DFT results

We ran MACE-MPA-0+D3(BJ) (machine-learned potential) on tetragonal ordered In0.125Ga0.625Al0.25N [I-4m2, #119] (+0.5% biaxial strain in the (001) plane) and found that its energy relative to the unstrained cell is 0.343 meV/atom and its mean in-plane stress, positive in tension is 0.989 GPa.

We ran DFT (PBEsol) on monoclinic Ta2ScLaO8 [Cm, #8] (+1.5% biaxial strain in the (001) plane, other dimensions held) and found that its energy relative to the unstrained cell is 4.985 meV/atom and its mean in-plane stress, positive in tension is 3.895 GPa.

We ran SevenNet-0 (machine-learned potential) on orthorhombic NiGe [Pnma, #62] (+1.5% shear strain between [001] and [100]) and found that its energy relative to the unstrained cell is 0.534 meV/atom and its shear stress is 0.837 GPa.

When Heusler TiFe2Sn [Fm-3m] (+1% biaxial strain in the (001) plane) is calculated with LAK, the energy relative to the unstrained cell is 3.633 meV/atom and the mean in-plane stress, positive in tension is 4.185 GPa.

We ran PET-MAD-S 1.6 (machine-learned potential) on rhombohedral Ga7PAs6 [R3m, #160] (-3.6% biaxial strain in the (0001) plane) and found that its energy relative to the unstrained cell is 30.11 meV/atom and its mean in-plane stress, positive in tension is -6.338 GPa.

When CuIn2Sn2 [C2/c] (-0.5% biaxial strain in the (100) plane) is calculated with SevenNet-l3i5 (machine-learned potential), the energy relative to the unstrained cell is 0.189 meV/atom and the mean in-plane stress, positive in tension is -0.245 GPa.

We ran revPBE+D3(BJ) on orthorhombic HgSrPBr [Pmm2, #25] (+1% uniaxial strain along [010]) and found that its energy relative to the unstrained cell is 0.404 meV/atom and its uniaxial stress, positive in tension is 0.455 GPa.

When orthorhombic BeBr2 [Ibam, #72] (-3.6% uniaxial strain along [001]) is calculated with PET-OMat-S+D3(BJ) (machine-learned potential), the energy relative to the unstrained cell is 4.849 meV/atom and the uniaxial stress, positive in tension is -1.627 GPa.